formula  space group  system  theory  remark  result
AlCuPtTi  F-43m  Ti_Pt (q = 0) defect, relative to the pure elements, supercell of 32 atoms  HSE06  doubtful: it includes the strain energy of another functional's geometry  E_form 4.32 eV
Al7As3P3Sb  Imm2  V_Al (q = 0) defect (site 3 of 7), cell size N_atoms = 28  LDA  -  calculated largest gap near E_F 0.567 eV; calculated E_LUMO − E_HOMO 0.000 eV